Computed values

CuMg2AlSe4 (I-42m, No. 121), (1 0 3) slab | r2SCAN+rVV10 | surface energy 0.68 J/m²
FeSb2O6 (P42/mnm), (211) surface | DFT (r2SCAN) | surface energy 1.02 J/m²
Zr3O (R-3c, No. 167), (01-12) slab | DFT-PBEsol | surface energy 2.03 J/m²
Ba6Sr2Ni (Fm-3m, No. 225), (1 1 1) slab | DFT (r2SCAN) | surface energy 0.27 J/m²
AgHg2GaSe4 (I-42m, No. 121), (0 0 1) slab | DFT (r2SCAN) | surface energy 0.14 J/m²
Ca5Au2 (C2/c, No. 15), (1 1 1) slab | DFT (r2SCAN) | surface energy 0.60 J/m²
Mg2Si2Sb3P (C2, No. 5), (1 1 1) slab | DFT (r2SCAN) (remark: may be polar) | surface energy 0.71 J/m²
half-Heusler MnAuSn, (3 1 1) slab | DFT (r2SCAN) | surface energy 1.08 J/m²